{"compound": "rhombohedral YIn3O6 (yttrium indium oxide)", "space_group": "R3, #146", "method": "r2SCAN+rVV10", "remark": "doubtful: it includes the strain energy of another functional's geometry", "enthalpy of formation [eV per atom]": -2.41}
{"compound": "trigonal ScYO3 (scandium yttrium oxide)", "space_group": "P3m1, #156", "method": "PW91", "enthalpy of formation [eV per atom]": -3.53}
{"compound": "cubic BaSrMn2O6 (barium strontium manganese oxide)", "space_group": "Fm-3m, #225", "method": "r²SCAN", "remark": "not the ground state; doubtful: it includes the strain energy of another functional's geometry", "enthalpy of formation [eV per atom]": -2.52}
{"compound": "Mg4SnN4", "space_group": "P-43m", "method": "PET-MAD-S 1.6 (machine-learned potential)", "enthalpy of formation [eV per atom]": -0.45}
{"compound": "tetragonal Ru-Pt-Ni compound Ru3Pt2Ni3", "space_group": "P4mm, #99", "method": "PET-OMat-S (machine-learned potential)", "enthalpy of formation [eV per atom]": 0.02}
{"compound": "tetragonal PbGeSSe", "space_group": "P4/mmm, #123", "method": "SevenNet-l3i5 (machine-learned potential)", "enthalpy of formation [eV per atom]": -0.29}
{"compound": "BaSnHfTiO6", "space_group": "F-43m", "method": "PBE", "remark": "doubtful: it includes the strain energy of another functional's geometry", "enthalpy of formation [eV per atom]": -2.79}
{"compound": "cubic barium lead oxide", "space_group": "Pm-3m, #221", "method": "r²SCAN", "remark": "doubtful: it includes the strain energy of another functional's geometry", "enthalpy of formation [eV per atom]": -1.94}
{"compound": "trigonal GaAlSeS", "space_group": "P3m1, #156", "method": "r2SCAN+D3(BJ)", "enthalpy of formation [eV per atom]": -0.84}
{"compound": "tetragonal Na2TaNbO6 (sodium tantalum niobium oxide)", "space_group": "P4/mmm, #123", "method": "PBEsol", "enthalpy of formation [eV per atom]": -2.62}
{"compound": "MoReS4", "space_group": "P-6m2", "method": "vdW-DF", "enthalpy of formation [eV per atom]": -0.80}
{"compound": "rhombohedral ordered Sn0.5Ge0.5O", "space_group": "R-3m, #166", "method": "PBEsol", "enthalpy of formation [eV per atom]": -0.78}
{"compound": "tetragonal NaHgP (sodium mercury phosphide)", "space_group": "P4/nmm, #129", "method": "MACE-MPA-0 (machine-learned potential)", "enthalpy of formation [eV per atom]": -0.09}
{"compound": "monoclinic Ge2SiN4", "space_group": "Cc, #9", "method": "PBE", "remark": "doubtful", "enthalpy of formation [eV per atom]": -0.25}
{"compound": "rhombohedral ordered HgSe0.5Te0.5", "space_group": "R3m, #160", "method": "PBEsol", "enthalpy of formation [eV per atom]": -0.16}
{"compound": "orthorhombic Nb2O5 (diniobium pentoxide)", "space_group": "Pmmn, #59", "experimental value": "Nb2O5 (phase not stated): formation enthalpy = -1940 kJ/mol (298 K)", "method": "PBEsol", "enthalpy of formation [eV per atom]": -2.70}